formula & space group & system & method & remark & result \\
\hline
tetragonal Mo$_{2}$Si & #140 & - & HISS & - & average DOS within approximately ±0.4 eV of the Fermi level 0.534 states/eV per atom \\
monoclinic Rb$_{2}$BiSbO$_{4}$ & #5 & - & r2SCAN+D3(BJ)-ATM & doubtful: it includes the strain energy of another functional's geometry & enthalpy of mixing ΔH$_{mix}$ from the C2/c end members RbSbO$_{2}$ and RbBiO$_{2}$ -0.219 meV atom⁻¹ \\
cubic Hf$_{4}$P & #221 & - & DFT-HSE06 & - & K$_{0}$ 127 GPa \\
cubic RhAgCu$_{4}$ & #216 & - & vdW-DF-cx & - & average DOS within approximately ±0.2 eV of the Fermi level 0.441 states/eV per atom \\
orthorhombic Ca$_{3}$ZnO$_{4}$ & #65 & -1.6% uniaxial strain along [001] & DFT-PBEsol & - & lowest ω$_{opt}$(Γ) (< 0 if imaginary) -69.36 cm-1; mean high-frequency relative permittivity 4.253; mean long-wavelength refractive index 2.062 \\
rhombohedral Hf$_{2}$TaV$_{3}$N$_{6}$ & #155 & on the lattice of Hf2TaNb3N6 & DFT-HSE06 & - & average DOS within approximately ±0.4 eV of the Fermi level 0.357 states/eV per atom \\
Sc2BiSbO8 & Immm & - & TASK & - & effective mass of electrons 0.37 m₀ \\
NiSnGe & F-43m & - & DFT-PBEsol & doubtful & average DOS within approximately ±0.4 eV of the Fermi level 0.363 states/eV per atom \\